First-principles data

With LDA, we obtain for Ba-alloyed SrTiO3 perovskite with 4 Ba on the Sr sublattice per 8 formula units (one quasi-random cell, (110) film at 0% biaxial strain, space group Cc, pseudocubic axes a ≤ b) (remark: not checked against measurements; for one orientation of the dopants; the cell is polar, so this may be a frozen ferroelectric's response; omits the quantum motion that keeps real SrTiO3 non-polar; includes local shifts around the defects) a P_ion (formal charges) of 12.6 μC/cm2.

With PBEsol, we obtain for perovskite CaTiO3:Mg,Nb (1 Mg_Ti + 2 Nb_Ti per 8 f.u.) (lowest-energy config. found, stress = 0, SG P1, pseudocubic a ≤ b ≤ c) (remark: not checked against measurements; the cell is polar, so this may be a frozen ferroelectric's response; includes local shifts around the defects) a P_ion (formal charges) of 5.2 μC/cm2.

Calculations on RP-phase Sr4Ti3O10 co-doped with 2 K at the Sr site and 2 Ta at the Ti site per 2 f.u. (lowest-energy arrangement found, stress-free, space group C2, axes of the ideal Ruddlesden-Popper cell with a ≤ b) with r2SCAN+rVV10 (remark: not checked against measurements; the Ruddlesden-Popper cell can't hold tilts that may lower it; the cell is polar, so this may be a frozen ferroelectric's response; includes local shifts around the defects) yield a P_ion (formal charges) of 6.1 μC/cm2.

With r2SCAN+rVV10, we obtain for perovskite CaTiO3 with 1 Zn for Ti and 2 Ta for Ti in 8 formula units (lowest arrangement found, stress-free, space group P1, pseudocubic axes a ≤ b ≤ c) (remark: not checked against measurements; the cell is polar, so this may be a frozen ferroelectric's response; includes local shifts around the defects) a P_ion (formal charges) of 4.6 μC/cm2.

Calculations on perovskite BaTiO3 with 1 Ti replaced by Sc and 1 O by F in a supercell of 8 formula units (stress-free monoclinic Cm phase, most stable ordering found, pseudocubic frame with a ≤ b ≤ c) with r2SCAN+rVV10 (remark: not checked against measurements; the cell is polar, so this may be a frozen ferroelectric's response; includes local shifts around the defects) yield a P_ion (formal charges) of 21.3 μC/cm2.

With LDA, we obtain for a (001) SrTiO3/SrZrO3 perovskite SL (2/2 layers, relaxed at zero stress, Pmc2₁, referred to pseudocubic axes, a ≤ b) (remark: not checked against measurements; the cell is polar, so this may be a frozen ferroelectric's response; omits the quantum motion that keeps real SrTiO3 non-polar) a P_ion (formal charges) of 11.9 μC/cm2.

With PBEsol, we obtain for Ruddlesden-Popper Sr4Ti3O10 with Sr-site Pb substitution (x = 1/2 per formula unit) (stress-free, space group P1, the ideal Ruddlesden-Popper cell's axes a ≤ b) (remark: not checked against measurements; the cell is polar, so this may be a frozen ferroelectric's response; includes local shifts around the defects) a P_ion (formal charges) of 6.1 μC/cm2.

Calculations on a rutile TiO2 supercell (16 formula units) with 1 S substituting for O (stress-free, space group Fmm2, the ideal rutile cell's axes a ≤ b) with r2SCAN+rVV10 (remark: not checked against measurements; the rutile cell can't hold a distortion that may lower it; the cell is polar, so this may be a frozen ferroelectric's response; undoped rutile TiO2 comes out much too soft; includes local shifts around the defects) yield a P_ion (formal charges) of 4.1 μC/cm2.

Calculations on perovskite SrTiO3 with 2 Sr replaced by Na and 2 Ti by Ta in a supercell of 8 formula units (one fully relaxed SQS supercell, Cm symmetry, apc ≤ bpc ≤ cpc) with PBEsol (remark: not checked against measurements; the cell is polar, so this may be a frozen ferroelectric's response; omits the quantum motion that keeps real SrTiO3 non-polar; includes local shifts around the defects) yield a P_ion (formal charges) of 15.1 μC/cm2.

Calculations on rutile-structured TiO2 with 2 lanthanum substituted for titanium and 1 missing oxygen atom per 8 formula units (lowest-energy configuration found, (101) film coherently strained to MoO2, space group P1, ideal rutile axes) with r2SCAN+rVV10 (remark: not checked against measurements; the rutile cell is probably only metastable; the rutile cell is partly reconstructed; for one orientation of the dopants; the film keeps a shear from its dopants' order; undoped rutile TiO2 comes out much too soft; includes local shifts around the defects) yield a P_ion (formal charges) of 10.9 μC/cm2.

With PBEsol, we obtain for anatase-type TiO2 with Ti-site co-doping by 1 Y and 1 V per 16 formula units (most stable configuration found, fully relaxed cell, P1 symmetry, ideal anatase axes with a ≤ b) (remark: not checked against measurements; the cell is polar, so this may be a frozen ferroelectric's response; includes local shifts around the defects) a P_ion (formal charges) of 6.7 μC/cm2.

Calculations on anatase TiO2 with 1 B for Ti and 1 Ta for Ti in 16 formula units (lowest arrangement found, stress-free, space group P1, the ideal anatase cell's axes a ≤ b) with r2SCAN+rVV10 (remark: not checked against measurements; the cell is polar, so this may be a frozen ferroelectric's response; includes local shifts around the defects) yield a P_ion (formal charges) of 11.0 μC/cm2.

Calculations on Sr5Ti4O13 in the Ruddlesden-Popper structure with lanthanum on strontium sites and aluminum on titanium sites (1 La and 1 Al in 2 formula units) (lowest-energy arrangement found, stress-free, space group P1, axes of the ideal Ruddlesden-Popper cell with a ≤ b) with PBEsol (remark: not checked against measurements; functionals disagree on whether it's polar; the cell is polar, so this may be a frozen ferroelectric's response; includes local shifts around the defects) yield a P_ion (formal charges) of 2.0 μC/cm2.

With PBEsol, we obtain for rutile TiO2 with 1 Gd_Ti and 1 H_i per 16-f.u. cell (lowest-energy configuration found, relaxed to zero stress, space group P1, parent rutile axes with a ≤ b) (remark: not checked against measurements; the rutile cell can't hold a distortion that may lower it; the cell is polar, so this may be a frozen ferroelectric's response; undoped rutile TiO2 comes out much too soft; includes local shifts around the defects) a P_ion (formal charges) of 11.2 μC/cm2.

With PBEsol, we obtain for PbTiO3 (perovskite) (pseudomorphic (110) layer, equibiaxial strain 0%, crystal symmetry P1, pseudocubic axis convention a ≤ b) (remark: not checked against measurements; the cell is polar, so this may be a frozen ferroelectric's response) a P_ion (formal charges) of 53.2 μC/cm2.